{"compound": "triclinic Cu3AgSn2S4Se2", "space_group": "#1", "method": "PET-OMat-S (machine-learned potential)", "atomic volume [A^3/atom]": 22.6}
{"compound": "monoclinic TiTaSe4", "space_group": "#12", "method": "rev-vdW-DF2", "formation energy [eV per atom]": -0.98}
{"compound": "L12 Pt3Sn", "method": "vdW-DF-cx", "N(E) within ~0.2 eV of EF [states/eV per atom]": 0.302, "Fermi velocity averaged over the Fermi surface [10⁵ m/s]": 3.063}
{"compound": "orthorhombic ThOF2", "space_group": "#59", "method": "mTASK", "remark": "doubtful", "me* [m_0]": 3.86}
{"compound": "orthorhombic La4PtZn2Pd", "space_group": "#25", "system": "at the lattice parameters of La4PtNi2Pd", "method": "HSE12s", "N(E) within ~0.2 eV of EF [states/eV per atom]": 0.884}
{"compound": "orthorhombic LaYAl2O6", "space_group": "#44", "system": "external pressure of 3 GPa", "method": "vdW-DF-cx", "computed band gap [eV]": 4.10}
{"compound": "Y5Zn3", "space_group": "P63/mcm", "method": "DFT-LDA", "computed band gap [eV]": 0.00}
{"compound": "monoclinic Ru2Nb2C3", "space_group": "#12", "system": "-1% (010) biaxial strain", "method": "PET-OMat-S (machine-learned potential)", "E(ε) − E(0) [meV/atom]": 2.597, "average in-plane stress (tensile positive) [GPa]": -3.332}
{"compound": "hexagonal Hf4CdGaN2", "space_group": "#187", "method": "DFT (PBEsol)", "N(E) within ~0.2 eV of EF [states/eV per atom]": 0.322}
{"compound": "tetragonal Ni3Pt5Si4", "space_group": "#121", "system": "ordered I-42m structure with 58% unlike-atom pairs", "method": "LAK", "remark": "doubtful: it includes the strain energy of another functional's geometry", "energy difference ΔE with respect to the I-42m arrangement having 75% dissimilar-atom pairs [meV/atom]": 31.49}
{"compound": "tetragonal BaSr2Lu2O6", "space_group": "#139", "method": "r²SCAN+D3(BJ)-ATM", "atomic volume [A^3/atom]": 17.0}
{"compound": "monoclinic BaWAs3", "space_group": "#12", "method": "DFT (PBEsol)", "formation energy [eV per atom]": -0.22}